Calculations on Li2Pd5Te in I4/mmm with r²SCAN yield a surface energy of the lowest termination of the easiest face of 0.54 J/m².

Calculations on SiAs4Se8 in P1 with r2SCAN+rVV10 yield a volume of 26.2 Å³ per atom.

Calculations on Rb$_2$UO$_4$ in I4/mmm, no. 139 with HSE06 yield a calculated band gap of 3.80 eV.

Calculations on MnPt$_7$ in Fm-3m, no. 225 with r²SCAN yield a volume of 15.2 Å³ per atom.